First-principles data

Compound, Symmetry, Case, Functional, Remark, Result
Rh3HfGe2, "P63/mmc, hexagonal", "neutral Rh self-interstitial (Rh_i), 36-atom cell, μ_i = μ_i(pure element)", rMS-RPBEl, doubtful: it includes the strain energy of another functional's geometry, E_form 1.8 eV
AlCo2Mo, "Fm-3m, cubic", "neutral Co-on-Mo antisite defect (Co_Mo), 32-atom supercell", HISS, -, electronic DOS in a window of about ±0.4 eV centered on the Fermi energy 0.320 states/eV per atom; spin polarization near E_F 13.34 %; total spin magnetic moment of the cell 23.74 Bohr magnetons; maximum local spin moment 2.114 Bohr magnetons
Sn3TiSr, "P63/mmc, hexagonal", -, r2SCAN+SOC, doubtful: it includes the strain energy of another functional's geometry, formation energy per atom -0.5 eV per atom
NbSrO3, "R-3c, rhombohedral", "neutral Sr vacancy (V_Sr), 40-atom cell, μ_i = μ_i(pure element)", optB88-vdW, doubtful: it includes the strain energy of another functional's geometry, E_form 2.3 eV
ordered K0.5Na0.25Li0.25AgI2, "P222, orthorhombic", -, PBEsol, -, computed band gap 1.7 eV
Ta2Ru3Rh3, Pm, -, MACE-MPA-0 (machine-learned potential), -, isotropic aggregate V_S 2.995 km s⁻¹; Debye characteristic temperature from elastic data 406.5 K
Al3Zn, "P4/mmm, tetragonal", "(1 1 0) face, film thickness 6.0 Å", r2SCAN, -, mean distance to the closest neighbouring atom 2.775 Å; height difference between the highest and lowest nuclei in the film 4.223 Å; minimum distance between any two atoms 2.740 Å
Ni2PtCo3, "I41/amd, tetragonal", "(0 0 1) face, film thickness 5.3 Å", LDA+SOC, doubtful: it includes the strain energy of another functional's geometry, surface energy σ 3.1 J/m2
Ni4InSn6, I-42m, "(001) surface, 14.1 Å film", SCAN+rVV10, -, computed band gap 0.0 eV
MnAl2Ge, Cmcm, "(001) surface, 15.7 Å film", LDA, doubtful: it includes the strain energy of another functional's geometry, surface energy σ 1.7 J/m2
FrHPo, "Amm2, orthorhombic", "(0 1 0) face, film thickness 9.4 Å", PBEsol, -, surface energy σ 0.2 J/m2
monoclinic Cu2SiS3, "Cc, monoclinic", "Fe atom occupying a Si lattice site (Fe_Si), sublattice concentration 1/6", LDA, -, total spin magnetic moment of the cell 4 Bohr magnetons; maximum local spin moment 3.091 Bohr magnetons